First-principles data

Within PBEsol+DMFT, TiSiO4 (100) in P-421m, #113 (10.9 Å film) is found to have a largest local d moment surviving at long times in the paramagnet of 0.022 μB and a largest instantaneous d-shell magnetic moment of 1.184 μB. Within PBEsol+DMFT, Rb2MnHgCl6 in I4/mmm, #139 (remark: not the ground state) is found to have a largest local d moment surviving at long times in the paramagnet of 4.787 μB and a largest instantaneous d-shell magnetic moment of 4.809 μB. Within PBEsol+DMFT, NbS in P3m1 is found to have a largest local d moment surviving at long times in the paramagnet of 0.141 μB and a largest instantaneous d-shell magnetic moment of 1.718 μB. Within PBEsol+DMFT, Ir4Ni (0001) in R-3m, #166 (10.7 Å film) is found to have a largest local d moment surviving at long times in the paramagnet of 0.178 μB, a largest instantaneous d-shell magnetic moment of 1.043 μB and an effective mass enhancement of 1.149. Within PBEsol+DMFT, Cu substituting for Ru in TiRuFeAl in F-43m (1 in 8) is found to have a largest local d moment surviving at long times in the paramagnet of 0.537 μB and a largest instantaneous d-shell magnetic moment of 1.763 μB. Within PBEsol+DMFT, CoNi2Se4 in C2/m, #12 is found to have a largest local d moment surviving at long times in the paramagnet of 0.248 μB, a largest instantaneous d-shell magnetic moment of 1.432 μB and an effective mass enhancement of 1.365. Ta17VN18 in R3m was studied in PBEsol+DMFT, where its largest local d moment surviving at long times in the paramagnet equals 0.000 μB and its largest instantaneous d-shell magnetic moment equals 1.648 μB. Within PBEsol+DMFT, Ge substituting for Si in Co3Si in Fm-3m (1 in 8) is found to have a largest local d moment surviving at long times in the paramagnet of 1.583 μB and a largest instantaneous d-shell magnetic moment of 1.835 μB. Within PBEsol+DMFT, tungsten on the aluminum site (W(Al)) (next to 8 Al and 4 Ti) in TiAl2 in I41/amd, #141 (1 in 16) is found to have a largest local d moment surviving at long times in the paramagnet of 0.140 μB and a largest instantaneous d-shell magnetic moment of 1.652 μB. Within PBEsol+DMFT, Pt2NiZn in I4/mmm, #139 is found to have a largest local d moment surviving at long times in the paramagnet of 0.490 μB, a largest instantaneous d-shell magnetic moment of 1.038 μB and an effective mass enhancement of 1.970. RbCrSnSe4 in Pm was studied in PBEsol+DMFT, where its largest local d moment surviving at long times in the paramagnet equals 3.245 μB and its largest instantaneous d-shell magnetic moment equals 3.451 μB. Within PBEsol+DMFT, neutral antisite copper on the selenium sublattice (Cu(Se)) (next to 1 Cu and 3 Ti) in CuTi4InSe8 in I-4m2, #119 (28-atom cell) is found to have a largest local d moment surviving at long times in the paramagnet of 0.608 μB and a largest instantaneous d-shell magnetic moment of 1.622 μB.